Formula  Space group  Case  Functional  Remark  Result
Zr<sub>10</sub>In<sub>3</sub>Sn<sub>3</sub>  P-62m  -  r2SCAN+rVV10  -  shear modulus 65 GPa; Young's modulus of elasticity 163 GPa
CuHgInTe<sub>3</sub>  Cm  -  DFT (r2SCAN)  -  K<sub>0</sub> 45 GPa
RbCo2Al9  P6/mmm  (20-21) surface, no spin  DFT (r2SCAN)  -  electron work function 3.8 eV
TlSe-type InGaTe<sub>2</sub>(321) surface  I4/mcm  -  RPBE  -  surface energy σ 0.1 J/m²
tetragonal TmNi₂Ge₂  I4/mmm, No. 139  -  DFT (r2SCAN)  -  mean formation energy of a set of vacancies 1.36 eV
NdZnAsO  R-3m  -  DFT (r2SCAN)  -  ΔH<sub>f</sub> -2.0 eV atom⁻¹
ScInTe<sub>3</sub>  Cmc2<sub>1</sub>  -  DFT (r2SCAN)  -  atomic volume 34 Å3/atom
LuInO<sub>3</sub>  P6<sub>3</sub>cm  -  a search for hops corrected in HSE06 (with a learned potential, which alone relaxed some or all structures)  -  E<sub>m</sub> (H_i, lowest-barrier path, HSE06) 0.603 eV
Tm<sub>2</sub>GeO<sub>5</sub>  Pnma  -  r2SCAN (on a learned potential's structures, which DFT didn't relax again where its forces were small, with any size correction from that potential's own relaxations)  -  diffusion barrier of interstitial copper along the most favourable path 0.133 eV
Mn<sub>3</sub>C<sub>2</sub>  R-3c  N interstitial (N<sub>i</sub>)  DFT (r2SCAN)  with one C atom pushed out of its site, with the framework broken  single-atom nitrogen binding energy in the host -1.53 eV
NiPtAl<sub>2</sub>(111) surface  P4/mmm  spin-restricted  DFT (r2SCAN)  -  electron work function 4.7 eV
RuSi<sub>15</sub>C<sub>16</sub>  I-43m  -  DFT (r2SCAN)  -  atomic volume 10 Å3/atom
chalcopyrite MgSnSb<sub>2</sub>  -  -  HSEsol  -  calculated minimum direct band gap 1.05 eV; D<sub>calc</sub> 4.76 g/cm³; energy above the lowest-energy combination of other phases 22 meV/atom
KScHBP<sub>2</sub>O<sub>9</sub>  P-1  -  DFT (r2SCAN)  -  net magnetization 0.0 Bohr magnetons per atom
CdSnBi<sub>2</sub>(101) surface  I-42d  -  DFT (r2SCAN)  -  surface energy σ 0.4 J/m²
NbS<sub>2</sub>Br<sub>2</sub>  C2/m  -  r2SCAN+rVV10  -  D<sub>calc</sub> 4.33 g/cm³; energy above the lowest-energy combination of other phases -52 meV/atom; E<sub>coh</sub> per atom 4.19 eV atom⁻¹